Computed values

crystal, symmetry, system, theory, remark, result
NbMoS2Se2, P3m1, "As substituting for S (next to 3 Mo), under -0.8% of biaxial strain in the (0001) plane, 1 in 8", PBE+D3(BJ), -, lattice constant a 3.260 Å; lattice constant c 12.21 Å; mean distance from the doped site to its 3 nearest neighbours 2.547 Å; change in volume per atom -1.233 %
BiSbSeTe₂, No. 12, "isolated sheet, 1-layer-thick film", PET-MAD-S 1.6+D3(BJ) (machine-learned potential), -, formation energy -0.22 eV/atom
Sc₂AlRu, No. 123, -, PBEsol, -, bulk modulus 118 GPa
Bi2Sb2SeSTe4, Cm, -, LAK, doubtful: it includes the strain energy of another functional's geometry, formation energy -0.15 eV/atom